Compound, System, Method, Remark, ΔE_ads relative to the clean surface (positive = weaker adsorption) [eV]
N₂ on Ru(0001) at an initial Cp coverage of 1.9 nm⁻², 1.59 nm² cell, optB88-vdW//rev-vdW-DF2, the same calculation in rev-vdW-DF2 missed its lab check on clean surfaces; the clean surface's cell may differ in width, -0.12
NH3 adsorbed on Ir(111) precovered with 1.9 hfac per nm², "1.61 nm² cell, hfac: hexafluoroacetylacetonate", rev-vdW-DF2, this method missed its lab check on clean surfaces; the clean surface's cell may differ in width, -0.19
atomic H adsorbed on Rh(211) precovered with 1.7 (MeCp) per nm², 1.78 nm² cell, optB88-vdW//rev-vdW-DF2, the same calculation in rev-vdW-DF2 missed its lab check on clean surfaces; the layer has a lower arrangement that the search missed; the clean surface's cell may differ in width, -0.05